Relaxed structures from a DFT study of N on As's site at the As core of the 30° Shockley partial in GaAs (F-43m)

They can include metastable forms and reference structures, such as a clean host or a free molecule. Learned potentials proposed many of the starting structures, and made any amorphous part.

The defect in the dipole's cell (As287Ga288N, charge -2), relaxed in r2SCAN:
576
Lattice="21.4436 -19.6645 0.9696 20.3312 19.6645 -0.8532 0 0 16.0337" pbc="T T T"
As 12.495 9.401 -0.357
Ga 28.744 10.265 -0.285
As 17.164 6.078 -0.182
As 24.155 6.129 -0.152
Ga 19.487 6.911 -0.15
Ga 26.462 6.954 -0.205
As 19.478 9.373 -0.162
As 26.443 9.408 -0.208
Ga 14.828 10.21 -0.232
Ga 21.798 10.199 -0.155
As 14.854 12.673 -0.204
Ga 17.202 3.604 -0.117
Ga 24.214 3.675 -0.099
As 21.808 12.657 -0.118
Ga 17.185 13.485 -0.13
Ga 24.123 13.482 -0.143
As 24.154 15.935 -0.064
As 17.245 15.942 -0.043
Ga 19.576 16.776 -0.015
N 12.945 -0.469 0.146
Ga 14.824 0.256 0.056
Ga 26.856 -2.86 0.237
Ga 12.991 -2.54 0.256
As 29.296 -6.943 0.407
As 31.641 -3.585 0.396
Ga 10.779 -6.234 0.451
Ga 31.623 -6.069 0.498
As 10.838 -3.808 0.461
As 8.429 -6.96 0.6
Ga 6.13 -2.897 0.741
Ga 33.998 -2.805 0.863
As 6.218 -0.433 0.934
Ga 3.96 0.424 0.99
As 41.193 -0.423 1.102
Ga 38.915 0.417 1.162
As 4.24 2.875 1.223
As 34.159 -0.361 1.281
Ga 6.614 3.651 1.314
As 6.651 6.119 1.394
Ga 34.488 3.754 1.507
As 34.525 6.197 1.536
As 11.467 2.7 1.645
Ga 8.999 6.901 1.569
Ga 11.329 10.246 1.621
As 32.187 3 1.675
As 13.687 6.116 1.723
Ga 29.907 7.007 1.67
As 29.897 9.444 1.692
As 9.665 -0.644 1.812
Ga 11.963 0.227 1.794
Ga 13.733 3.656 1.796
Ga 27.674 3.683 1.85
As 27.621 6.14 1.79
Ga 16.01 6.93 1.805
As 15.999 9.391 1.784
As 22.964 9.39 1.844
Ga 18.322 10.207 1.839
Ga 25.276 10.212 1.804
As 25.277 12.66 1.839
As 18.419 2.848 1.906
As 25.376 2.857 1.91
Ga 20.731 3.665 1.915
As 20.674 6.118 1.86
Ga 22.987 6.937 1.851
As 18.338 12.665 1.876
Ga 20.659 13.486 1.896
As 16.221 -0.432 2.022
As 23.205 -0.421 2.048
As 30.036 -0.407 1.954
Ga 18.523 0.4 2.009
Ga 25.507 0.402 2.01
As 20.705 15.941 1.979
Ga 23.024 16.775 1.963
As 18.727 -16.782 2.213
Ga 21.045 -15.957 2.186
As 21.039 -3.685 2.189
As 14.103 -3.632 2.217
Ga 16.407 -2.87 2.205
Ga 23.349 -2.873 2.191
As 21.107 -13.5 2.257
Ga 16.497 -12.658 2.312
Ga 23.432 -12.687 2.273
As 16.499 -10.206 2.332
As 23.451 -10.229 2.296
Ga 18.811 -9.4 2.29
Ga 25.78 -9.423 2.348
As 25.768 -6.963 2.314
As 18.788 -6.949 2.27
Ga 14.148 -6.104 2.298
Ga 21.099 -6.138 2.258
As 28.049 -3.682 2.286
Ga 30.369 -2.821 2.322
Ga 11.891 -9.451 2.441
As 11.889 -7.023 2.45
Ga 28.094 -6.141 2.383
Ga 9.599 -3.029 2.419
Ga 32.164 0.659 2.377
As 30.455 -10.277 2.491
As 32.792 -6.938 2.538
Ga 7.252 -6.176 2.625
As 7.271 -3.741 2.696
Ga 35.133 -6.152 2.759
As 35.187 -3.692 2.846
Ga 37.544 -2.888 2.942
Ga 7.537 0.345 2.917
As 2.801 -0.425 2.962
Ga 0.531 0.42 3.026
As 37.781 -0.433 3.154
Ga 35.501 0.37 3.25
As 7.829 2.785 3.306
As 35.614 2.861 3.463
Ga 10.223 3.49 3.612
As 10.186 6.008 3.583
Ga 33.379 7.006 3.561
Ga 31.08 3.856 3.69
As 31.049 6.272 3.679
Ga 12.492 6.915 3.702
As 12.495 9.395 3.651
Ga 28.738 10.238 3.718
As 14.938 2.842 3.841
As 28.837 2.866 3.842
As 17.193 6.126 3.826
Ga 26.46 6.953 3.8
As 19.491 9.393 3.845
As 26.434 9.402 3.798
Ga 14.826 10.213 3.777
As 14.846 12.679 3.807
As 21.903 2.851 3.931
Ga 17.244 3.67 3.893
Ga 24.207 3.67 3.907
As 24.154 6.124 3.854
Ga 19.51 6.938 3.859
Ga 21.808 10.212 3.852
As 21.818 12.666 3.887
Ga 17.179 13.487 3.884
Ga 24.132 13.492 3.859
As 24.174 15.942 3.931
As 12.868 -0.444 4.031
As 19.709 -0.414 4.039
Ga 15.132 0.387 4.045
Ga 22.016 0.398 4.03
Ga 28.905 0.384 3.979
As 17.234 15.944 3.978
Ga 19.565 16.777 4.001
As 26.62 -0.422 4.057
As 22.189 -16.783 4.181
Ga 17.577 -15.957 4.236
Ga 24.53 -15.962 4.204
As 17.569 -3.685 4.212
As 24.527 -3.693 4.222
Ga 19.864 -2.863 4.178
As 17.638 -13.496 4.301
As 24.591 -13.504 4.279
Ga 19.952 -12.681 4.27
As 19.965 -10.224 4.294
Ga 15.339 -9.375 4.338
Ga 22.284 -9.412 4.296
As 22.265 -6.957 4.273
As 15.309 -6.92 4.313
Ga 17.622 -6.133 4.273
Ga 24.586 -6.148 4.301
Ga 12.972 -2.887 4.252
Ga 26.844 -2.868 4.255
Ga 26.935 -12.714 4.36
As 13.046 -10.223 4.437
As 26.957 -10.243 4.365
As 29.299 -6.945 4.414
Ga 10.719 -6.195 4.444
As 10.708 -3.771 4.443
As 31.656 -3.585 4.402
Ga 29.292 -9.425 4.468
Ga 31.628 -6.071 4.504
As 8.404 -6.988 4.604
Ga 6.151 -2.868 4.736
Ga 34.037 -2.844 4.858
As 6.278 -0.421 4.906
Ga 4.009 0.406 4.948
Ga 32.247 0.654 4.863
As 41.153 -0.421 5.137
Ga 38.867 0.417 5.209
As 4.254 2.861 5.221
As 34.37 -0.428 5.28
Ga 6.638 3.609 5.32
As 6.663 6.091 5.391
Ga 34.508 3.761 5.486
As 34.533 6.202 5.544
As 32.224 2.981 5.639
Ga 9.009 6.878 5.556
Ga 11.329 10.243 5.628
As 9.435 -0.586 5.674
As 11.433 2.771 5.714
As 13.69 6.116 5.733
Ga 29.9 7.019 5.71
As 29.89 9.453 5.715
Ga 13.735 3.651 5.811
Ga 27.663 3.689 5.828
As 27.614 6.144 5.799
Ga 16.012 6.939 5.814
As 16.002 9.398 5.792
Ga 18.327 10.21 5.847
Ga 25.275 10.215 5.814
As 25.273 12.662 5.847
As 30.233 -0.35 5.949
As 18.431 2.857 5.917
As 25.367 2.857 5.919
Ga 20.738 3.671 5.928
As 20.681 6.125 5.87
Ga 22.992 6.941 5.859
As 22.965 9.393 5.852
As 18.346 12.666 5.882
Ga 20.667 13.489 5.9
Ga 18.57 0.406 6.049
Ga 25.462 0.402 6.041
As 20.72 15.944 5.981
Ga 23.041 16.779 5.959
As 16.284 -0.416 6.076
As 23.168 -0.422 6.065
Ga 11.611 0.32 6.053
As 18.716 -16.781 6.226
Ga 21.039 -15.957 6.197
As 21.03 -3.683 6.2
Ga 16.397 -2.866 6.206
Ga 23.34 -2.872 6.203
As 21.105 -13.5 6.268
Ga 23.431 -12.684 6.283
Ga 16.5 -12.648 6.317
As 16.495 -10.196 6.338
As 23.453 -10.225 6.305
Ga 18.809 -9.398 6.302
As 25.776 -6.955 6.32
As 18.781 -6.947 6.283
Ga 14.152 -6.132 6.337
Ga 21.092 -6.136 6.268
As 14.107 -3.686 6.277
As 28.072 -3.664 6.291
Ga 30.397 -2.785 6.321
Ga 25.784 -9.418 6.354
As 11.864 -6.987 6.444
Ga 28.106 -6.13 6.389
Ga 9.546 -2.868 6.446
As 30.46 -10.294 6.49
Ga 11.876 -9.421 6.45
As 32.789 -6.941 6.549
Ga 7.245 -6.167 6.628
As 7.262 -3.736 6.701
Ga 35.129 -6.151 6.779
As 35.174 -3.689 6.881
As 2.845 -0.421 6.944
Ga 37.527 -2.877 6.963
Ga 7.618 0.315 6.996
Ga 0.572 0.418 7.018
As 37.704 -0.416 7.209
Ga 35.41 0.448 7.338
As 7.815 2.786 7.344
As 35.598 2.908 7.482
Ga 10.178 3.564 7.644
As 10.177 6.055 7.611
Ga 33.37 7.005 7.569
Ga 31.08 3.736 7.676
As 31.067 6.188 7.678
Ga 12.496 6.923 7.711
As 12.499 9.401 7.66
Ga 28.728 10.258 7.727
As 28.807 2.888 7.84
As 17.192 6.129 7.835
Ga 26.457 6.951 7.812
As 26.432 9.402 7.808
Ga 14.83 10.214 7.786
As 14.857 12.676 7.814
Ga 28.984 0.442 7.912
As 14.934 2.85 7.855
As 21.907 2.853 7.946
Ga 17.244 3.673 7.901
Ga 24.21 3.674 7.919
As 24.151 6.128 7.866
Ga 19.51 6.941 7.867
As 19.491 9.396 7.855
Ga 21.808 10.214 7.861
As 21.817 12.668 7.897
Ga 17.19 13.488 7.889
Ga 24.13 13.494 7.866
As 24.169 15.944 7.942
As 26.68 -0.41 8.033
As 17.253 15.944 7.976
Ga 19.587 16.777 8.005
As 12.816 -0.419 8.135
As 19.717 -0.414 8.082
Ga 15.09 0.397 8.053
Ga 22.014 0.399 8.062
As 22.2 -16.784 8.182
Ga 24.541 -15.965 8.198
As 17.554 -3.681 8.223
As 24.534 -3.685 8.226
Ga 19.855 -2.865 8.193
Ga 17.578 -15.947 8.251
As 17.635 -13.485 8.312
As 24.598 -13.507 8.281
Ga 19.952 -12.679 8.28
As 19.967 -10.222 8.303
Ga 22.285 -9.409 8.304
As 22.266 -6.952 8.28
As 15.305 -6.943 8.344
Ga 17.612 -6.131 8.286
Ga 24.589 -6.142 8.305
Ga 12.929 -2.863 8.274
Ga 26.853 -2.859 8.253
Ga 26.943 -12.718 8.352
As 13.028 -10.213 8.447
As 26.96 -10.247 8.366
Ga 15.334 -9.392 8.357
As 29.299 -6.954 8.42
Ga 10.703 -6.159 8.448
As 10.667 -3.735 8.444
As 31.641 -3.588 8.413
Ga 29.296 -9.437 8.47
Ga 31.624 -6.073 8.514
As 8.396 -6.975 8.61
Ga 6.147 -2.874 8.741
Ga 33.999 -2.807 8.881
As 6.267 -0.419 8.93
Ga 4.004 0.412 8.961
As 41.213 -0.423 9.136
Ga 38.929 0.415 9.189
As 4.248 2.869 9.23
As 34.16 -0.363 9.3
Ga 6.623 3.646 9.317
As 6.655 6.117 9.404
Ga 34.488 3.755 9.525
As 34.526 6.198 9.553
Ga 9.002 6.895 9.585
Ga 11.332 10.245 9.638
As 11.425 2.782 9.73
As 32.187 3.001 9.692
As 13.688 6.118 9.745
Ga 29.906 7.013 9.687
As 29.889 9.451 9.706
As 9.438 -0.555 9.806
Ga 13.727 3.653 9.828
As 27.62 6.142 9.807
Ga 16.01 6.939 9.825
As 16.002 9.399 9.804
Ga 25.273 10.214 9.822
As 18.421 2.854 9.928
As 25.375 2.857 9.928
Ga 20.731 3.668 9.937
Ga 27.672 3.685 9.867
As 20.676 6.122 9.879
Ga 22.988 6.939 9.871
As 22.963 9.392 9.861
Ga 18.327 10.214 9.857
As 18.346 12.671 9.895
As 25.27 12.661 9.855
Ga 20.669 13.493 9.912
As 30.035 -0.407 9.968
Ga 25.5 0.403 10.03
As 20.725 15.949 9.998
Ga 23.051 16.782 9.975
As 16.235 -0.413 10.098
As 23.196 -0.419 10.074
Ga 18.534 0.403 10.073
As 18.732 -16.783 10.228
Ga 21.051 -15.96 10.199
As 21.036 -3.682 10.207
Ga 16.379 -2.861 10.217
Ga 23.347 -2.871 10.209
Ga 11.601 0.345 10.18
As 21.112 -13.502 10.273
Ga 23.437 -12.689 10.286
Ga 16.495 -12.649 10.334
As 23.454 -10.23 10.31
Ga 18.809 -9.398 10.309
As 25.769 -6.964 10.325
As 18.782 -6.947 10.29
Ga 21.095 -6.135 10.276
As 14.084 -3.677 10.289
As 28.049 -3.684 10.3
Ga 30.369 -2.821 10.337
As 16.494 -10.195 10.358
Ga 25.782 -9.424 10.355
Ga 14.138 -6.123 10.354
Ga 28.096 -6.144 10.394
Ga 32.163 0.659 10.391
As 30.459 -10.281 10.509
Ga 11.864 -9.39 10.462
As 11.836 -6.943 10.466
Ga 9.53 -2.853 10.468
As 32.794 -6.939 10.556
Ga 7.241 -6.175 10.637
As 7.261 -3.744 10.707
Ga 35.136 -6.152 10.777
As 35.191 -3.692 10.864
Ga 37.549 -2.89 10.959
As 2.88 -0.417 10.984
Ga 7.569 0.371 10.97
Ga 0.587 0.414 11.052
As 37.786 -0.435 11.173
Ga 35.504 0.368 11.267
As 7.793 2.82 11.346
As 35.617 2.858 11.477
As 10.174 6.037 11.636
Ga 33.375 7.016 11.57
Ga 10.179 3.529 11.672
Ga 31.081 3.858 11.706
As 31.049 6.275 11.695
Ga 12.489 6.917 11.723
As 12.496 9.397 11.671
Ga 28.738 10.239 11.735
As 17.185 6.12 11.845
Ga 26.46 6.955 11.818
As 26.433 9.405 11.816
Ga 14.826 10.214 11.797
As 14.849 12.68 11.826
As 14.917 2.838 11.873
As 28.838 2.867 11.858
Ga 17.23 3.662 11.911
Ga 24.207 3.669 11.927
As 24.154 6.124 11.873
Ga 19.504 6.935 11.876
As 19.49 9.391 11.864
Ga 21.808 10.212 11.87
As 21.821 12.668 11.907
Ga 17.183 13.488 11.902
Ga 24.138 13.493 11.878
Ga 28.907 0.384 11.994
As 21.902 2.85 11.953
As 17.241 15.946 11.995
As 24.184 15.948 11.959
Ga 19.575 16.777 12.016
As 19.703 -0.415 12.095
As 26.622 -0.423 12.071
Ga 15.057 0.384 12.106
Ga 22.011 0.398 12.066
As 22.198 -16.785 12.195
Ga 24.536 -15.966 12.207
As 17.562 -3.682 12.219
As 24.529 -3.695 12.236
Ga 19.86 -2.864 12.197
Ga 17.581 -15.959 12.25
As 17.641 -13.498 12.315
As 24.596 -13.506 12.293
Ga 19.956 -12.683 12.285
As 19.968 -10.226 12.308
Ga 22.287 -9.414 12.31
As 22.268 -6.959 12.286
Ga 24.588 -6.15 12.314
Ga 17.617 -6.13 12.292
Ga 12.942 -2.87 12.309
Ga 26.846 -2.87 12.269
As 12.761 -0.437 12.302
Ga 26.933 -12.7 12.361
As 13.039 -10.209 12.436
As 26.957 -10.234 12.376
Ga 15.335 -9.366 12.372
As 15.3 -6.908 12.366
As 29.3 -6.941 12.428
As 31.656 -3.584 12.417
Ga 29.292 -9.419 12.481
Ga 10.676 -6.116 12.488
Ga 31.629 -6.069 12.519
As 10.639 -3.66 12.502
As 8.391 -6.985 12.621
Ga 6.175 -2.898 12.755
Ga 34.037 -2.844 12.873
As 6.374 -0.439 12.95
Ga 32.246 0.655 12.876
Ga 4.078 0.412 12.999
As 41.174 -0.421 13.15
Ga 38.881 0.416 13.222
As 4.255 2.874 13.241
As 34.367 -0.428 13.294
Ga 6.609 3.68 13.318
As 6.65 6.141 13.411
Ga 34.509 3.76 13.496
As 34.534 6.2 13.548
Ga 8.997 6.917 13.586
Ga 11.33 10.251 13.646
As 32.225 2.981 13.653
Ga 29.903 7.02 13.728
As 29.894 9.456 13.731
As 11.422 2.653 13.787
Ga 13.691 3.624 13.843
Ga 27.666 3.69 13.845
As 13.672 6.094 13.754
As 27.617 6.146 13.816
Ga 15.998 6.918 13.834
As 15.996 9.383 13.811
Ga 25.273 10.206 13.834
As 18.418 2.847 13.933
As 25.371 2.857 13.935
Ga 20.73 3.662 13.947
As 20.673 6.116 13.887
Ga 22.986 6.935 13.878
As 22.961 9.387 13.87
Ga 18.321 10.201 13.865
As 18.344 12.66 13.9
As 25.268 12.653 13.871
Ga 20.666 13.486 13.919
As 30.234 -0.349 13.964
As 20.721 15.942 14.001
Ga 23.042 16.779 13.982
As 16.205 -0.424 14.136
As 23.182 -0.425 14.083
Ga 18.517 0.4 14.095
Ga 25.472 0.401 14.059
As 18.722 -16.783 14.241
Ga 21.045 -15.96 14.211
As 21.036 -3.688 14.213
Ga 16.401 -2.864 14.211
Ga 23.345 -2.876 14.218
As 21.109 -13.502 14.283
Ga 16.504 -12.655 14.331
Ga 23.434 -12.686 14.297
As 23.455 -10.227 14.32
Ga 18.813 -9.4 14.315
As 25.777 -6.955 14.336
As 18.787 -6.949 14.294
Ga 21.098 -6.14 14.282
As 28.073 -3.663 14.307
As 14.092 -3.614 14.335
Ga 30.398 -2.784 14.336
As 16.502 -10.204 14.354
Ga 25.784 -9.417 14.369
As 11.868 -6.987 14.437
Ga 14.137 -6.089 14.391
Ga 28.106 -6.128 14.405
As 30.455 -10.267 14.515
Ga 11.881 -9.426 14.453
As 32.79 -6.934 14.566
Ga 9.548 -3.011 14.631
Ga 11.837 0.206 14.562
Ga 7.244 -6.2 14.655
As 7.242 -3.767 14.743
Ga 35.13 -6.148 14.795
As 35.174 -3.687 14.897
Ga 37.526 -2.876 14.976
As 2.868 -0.419 14.97
Ga 0.584 0.418 15.034
Ga 7.41 0.43 15.028
As 37.7 -0.414 15.215
As 9.596 -0.638 15.334
Ga 35.406 0.45 15.349
As 7.786 2.855 15.339
As 35.597 2.91 15.496
As 10.166 6.062 15.627
Ga 33.376 6.99 15.575
Ga 10.194 3.574 15.652
Ga 31.081 3.733 15.692
As 31.069 6.185 15.693
Ga 12.49 6.923 15.727
Ga 28.989 0.442 15.929
As 14.872 2.753 15.869
As 28.808 2.887 15.856
As 26.688 -0.411 16.049
As 21.91 2.852 15.96
As 19.728 -0.423 16.084
Ga 22.023 0.399 16.072
As 22.198 -16.784 16.203
Ga 24.535 -15.964 16.22
As 17.562 -3.683 16.23
As 24.537 -3.688 16.243
Ga 19.862 -2.874 16.204
Ga 17.58 -15.951 16.265
As 17.637 -13.492 16.325
As 24.594 -13.505 16.301
Ga 19.953 -12.68 16.295
As 19.969 -10.223 16.317
Ga 22.288 -9.411 16.32
As 22.27 -6.955 16.295
Ga 17.626 -6.131 16.297
Ga 24.592 -6.145 16.323
Ga 26.933 -12.705 16.38
As 13.038 -10.231 16.444
As 26.955 -10.238 16.39
Ga 15.339 -9.4 16.368
As 15.32 -6.948 16.351
Ga 29.29 -9.421 16.494
